Calculated properties

Within r2SCAN+U, Mg2TiO2(BO3) in Pbam is found to have a quadrupole coupling size (B) of 2.74 MHz and a highest NQR line (B) of 1.37 MHz. ZnSc2F8 in C2/m was studied in DFT (r2SCAN), where its electrons per atom (filled shells, Zn 3d) equals 9.9, its band centre from the valence band top (filled shells, Zn 3d) equals -2.50 eV, its electrons per atom (filled shells, Sc 3d) equals 1.0, its band centre from the valence band top (filled shells, Sc 3d) equals -3.01 eV, its electrons per atom (filled shells, F 2p) equals 5.6 and its band centre from the valence band top (filled shells, F 2p) equals -2.32 eV. AgGa11Sn in C2/m was studied in DFT (r2SCAN), where its computed band gap with spin-orbit coupling equals 0.00 eV. Within DFT (r2SCAN), La3Au8In3 in Immm is found to have a unscreened plasma energy of free electrons of 3.49 eV, a least unscreened plasma energy over polarisations of 3.13 eV, a lowest plasmon of 11.07 eV, a plasmonic quality −ε1/ε2 at 633 nm of 0.70, a sunlight absorbed by an opaque piece of 34 % and a daylight through a 10 nm film of 32 %. Within DFT (r2SCAN), NbTi in P21/m, No. 11 is found to have a mean Bader charge (Ti) of 0.52 e and a mean Bader charge (Nb) of -0.52 e. ThCs4O4 in C2/m, No. 12 was studied in hybrid DFT (HSE06), where its computed band gap equals 3.13 eV. Within hybrid DFT (HSE06), CuSbBO5 in C2/c, No. 15 is found to have a sizes of the largest moments within atomic spheres (Cu) of 0.74 μB. Within DFT (r2SCAN), BeOsSi in I4mm, No. 107 is found to have an energy above hull of 7 meV/atom, a cohesive energy of 6.04 eV/atom, a density of 11.14 g/cm³ and a formation energy with spin-orbit coupling of -0.488 eV/atom.